First-principles data

| Formula | Symmetry | System | Method | Remark | Result | measured |
|---|---|---|---|---|---|---|
| K8Hg2In5VTe16 | P-42m | - | r2SCAN+rVV10 | - | bulk modulus B 22 GPa | - |
| Cs2Sc4O7 | Cmc21 | - | r2SCAN+rVV10 | - | mass density 4.65 g/cc; formation energy ΔEcp relative to the most competing phases 11 meV/atom; cohesive energy (E_coh) 6.28 eV atom⁻¹ | - |
| monoclinic In2SrBa2O6 | C2/c | - | HSE06 | - | E_f -2.21 eV atom⁻¹ | - |
| TiMoC2 | R-3m | - | PBEsol | - | shear elastic modulus 201 GPa; Young's modulus (Y) 499 GPa | - |
| ZnBeTe2 | Pna21 | (010) surface | r2SCAN+rVV10 | - | ionization potential (IP) 5.45 eV | - |
| monoclinic La2Te3O12 | C2/c | - | HSE06 | - | calculated lowest direct bandgap 4.40 eV; calculated SOC-corrected band gap 4.35 eV; mass density 5.46 g/cc; formation energy ΔEcp relative to the most competing phases 48 meV/atom | - |
| rhombohedral GaLi3O3 | R-3 | - | r2SCAN+rVV10 | - | magnetic moment 0.00 μ_B/atom | - |
| HgP2 | P63/mmc | - | HSE06 | - | calculated bandgap energy 0.41 eV | - |
| orthorhombic Sc2Ac2PbS7 | Cmc21 | - | r2SCAN+rVV10 | - | E_f -2.07 eV atom⁻¹ | - |
| triclinic MoSi7Se8S8 | P1 | - | r2SCAN+rVV10 | - | E_f -0.56 eV atom⁻¹ | - |
| monoclinic Y2Ge2O7(132) surface | C2/m | - | r2SCAN | - | specific surface energy 1.16 J m⁻² | - |
| tetragonal Pt7Y5Se2 | I4/mmm | - | r2SCAN | - | mass density 11.41 g/cc; formation energy ΔEcp relative to the most competing phases 20 meV/atom; cohesive energy (E_coh) 6.11 eV atom⁻¹; electronic DOS g(EF) 0.35 per eV per atom | - |
| InGaAs2 | Pmn21 | - | r2SCAN+rVV10 | - | mass density 5.51 g/cc; formation energy ΔEcp relative to the most competing phases 15 meV/atom; cohesive energy (E_coh) 3.34 eV atom⁻¹ | - |
| monoclinic Zr2LiNa3O6 | C2/m | - | r2SCAN | - | E_f -2.84 eV atom⁻¹ | - |
| Nd2MgSiO6 | R-3 | - | r2SCAN | - | shear elastic modulus 101 GPa; Young's modulus (Y) 257 GPa | - |
| tetragonal Hf8Ba7KN16 | P4mm | - | r2SCAN | - | magnetic moment 0.00 μ_B/atom | - |
| Cu2CdSiS4 | I-42m | - | r2SCAN | - | bulk modulus B 82 GPa | - |
| trigonal Cd13Mg4Sr7As16 | P-3m1 | - | r2SCAN+rVV10 | - | mass density 5.60 g/cc; formation energy ΔEcp relative to the most competing phases 21 meV/atom; cohesive energy (E_coh) 2.96 eV atom⁻¹ | - |
| orthorhombic Be2SeS | Pmn21 | - | a search for surface states (r2SCAN) | may differ on a face or cut of like energy | calculated surface Eg with a semi-local functional 3.37 eV | - |
| YBiSc2(BO3)4 | P1 | - | r2SCAN | - | self-trapping energy of the electron polaron 1.30 eV; separation between the self-trapped electron level and the bottom of the conduction band 3.04 eV; electron self-trapping energy at a metal or metalloid site 1.30 eV | - |
| monoclinic Li2H4TeO6(010) surface | C2/c | - | r2SCAN+rVV10 | - | specific surface energy 0.54 J m⁻² | - |
| Y2In4O9 | P63cm | - | r2SCAN | - | formation energy ΔEcp relative to the most competing phases 47 meV/atom | - |
| parakeldyshite (ZrNa2Si2O7) | - | - | r2SCAN | - | magnetic moment 0.00 μ_B/atom | - |
| hexagonal ReHfCsN4 | P63 | - | HSE06 | - | calculated bandgap energy 2.72 eV | - |
| orthorhombic AgLuSe2 | Pnma | - | HSE06 | - | calculated lowest direct bandgap 2.58 eV; mass density 7.39 g/cc; formation energy ΔEcp relative to the most competing phases -7 meV/atom | AgLuSe2 (orthorhombic, AgErSe2 type, P212121): density 7.64 g/cm³ (X-ray density) |
| cubic Ga2RhCo(331) surface | Fm-3m | - | PBEsol | - | specific surface energy 1.67 J m⁻² | - |
| SrLaCuZnSi2 | P3m1 | - | r2SCAN | - | magnetic moment 0.00 μ_B/atom | - |
| hexagonal Cu5S3 | P63/mmc | - | PBEsol | - | magnetic moment 0.00 μ_B/atom | - |
| monoclinic Ni2Na3SbO6 | C2/m | - | r2SCAN+U, with faces that a learned potential relaxed and DFT didn't | - | E_form of a 5 nm particle from MLFF-relaxed slabs not re-relaxed in DFT -1.631 eV atom⁻¹ | - |
| Cs2AuTl2In4 | I4/mmm | - | PBEsol | - | magnetic moment 0.00 μ_B/atom | - |
| CaLaAl3O7 | P21 | (110) surface | r2SCAN | - | specific surface energy 1.30 J m⁻² | - |
| triclinic Ti11Zr2Hf2Cs8GeO35Te | P1 | - | G0W0 with spin-orbit coupling | - | calculated bandgap energy 4.70 eV | - |